Calculated properties

Li2HfSe3 (C2/m), neutral Se vacancy, Se-rich
functional: r2SCAN
defect formation enthalpy ΔHf: 4.2 eV

Zr₅Sc₃N₈ (R3̄m), neutral N-site vacancy, N-rich
functional: r2SCAN
defect formation enthalpy ΔHf: 4.0 eV

InPtZr (F4̄3m), neutral In-site vacancy, In-rich
functional: r2SCAN
defect formation enthalpy ΔHf: 2.5 eV

Ti₃ScN₂ (P6₃/mmc), neutral N-site vacancy, N-rich
functional: r2SCAN
defect formation enthalpy ΔHf: 4.2 eV

Ba2HfTaO6 (Fm-3m), neutral O vacancy, O-rich
functional: r2SCAN
defect formation enthalpy ΔHf: 7.1 eV

RuZr₆Sb₂ (P6̄2m), neutral Zr-site vacancy, Zr-rich
functional: r2SCAN
defect formation enthalpy ΔHf: 2.6 eV

BaSb₂Te₄ (Pnma), neutral Sb-site vacancy, Sb-rich
functional: r²SCAN+rVV10
defect formation enthalpy ΔHf: 1.2 eV

Sr4LaAsSe4 (P42/m), neutral Se vacancy, Se-rich
functional: r²SCAN+rVV10
defect formation enthalpy ΔHf: 5.0 eV

YZr2N3 (I4/mmm), neutral N vacancy, N-rich
functional: r2SCAN
defect formation enthalpy ΔHf: 3.9 eV

6H-BaRuO3 (P63/mmc), neutral O vacancy, O-rich
functional: r2SCAN
defect formation enthalpy ΔHf: 3.4 eV

WCa₂TeO₈ (I4̄), neutral O-site vacancy, O-rich
functional: r2SCAN
defect formation enthalpy ΔHf: 1.3 eV

RuVB₂O₆ (R3̄), neutral O-site vacancy, O-rich
functional: r2SCAN
defect formation enthalpy ΔHf: 5.8 eV

KLa2AsSe2 (P-3m1), neutral Se vacancy, Se-rich
functional: r²SCAN+rVV10
defect formation enthalpy ΔHf: 4.5 eV

LaCaLi₄SbTe₂Se (P3m1), neutral Se-site vacancy, Se-rich
functional: r²SCAN+rVV10
defect formation enthalpy ΔHf: 4.9 eV

Ni₂K₂Si₂O₇ (P3̄1m), neutral O-site vacancy, O-rich
functional: r²SCAN+U
defect formation enthalpy ΔHf: 6.1 eV

ZnBeSi₂As₄ (I4̄2m), neutral Zn-site vacancy, Zn-rich
functional: r2SCAN
defect formation enthalpy ΔHf: 2.5 eV

NbMo2Ga2B4 (Immm), neutral Ga vacancy, Ga-rich
functional: r2SCAN
defect formation enthalpy ΔHf: 0.3 eV

WFe₅Sr₉O₂₁ (Cm), neutral O-site vacancy, O-rich
functional: r²SCAN+U
defect formation enthalpy ΔHf: 0.9 eV

Al₄BeMgCuLi₃Se₂S₈ (P1), neutral Al-site vacancy, Al-rich
functional: r2SCAN
defect formation enthalpy ΔHf: 4.2 eV

Ag₂SiSe₃ (Cmc2₁), neutral Ag-site vacancy, Ag-rich
functional: r²SCAN+rVV10
defect formation enthalpy ΔHf: 0.4 eV

InRh₂Y (Fm3̄m), neutral Y-site vacancy, Y-rich
functional: r2SCAN
defect formation enthalpy ΔHf: 3.8 eV

alpha-Ti₄Bi₂O₁₁, neutral O-site vacancy, O-rich
functional: r2SCAN
defect formation enthalpy ΔHf: 3.8 eV

NbAlN₂ (P6₃/mmc), neutral Al-site vacancy, Al-rich
functional: r2SCAN
defect formation enthalpy ΔHf: 2.8 eV

WTa₂Rb₂TeO₁₂ (C2/m), neutral O-site vacancy, O-rich
functional: HSE06
defect formation enthalpy ΔHf: 2.4 eV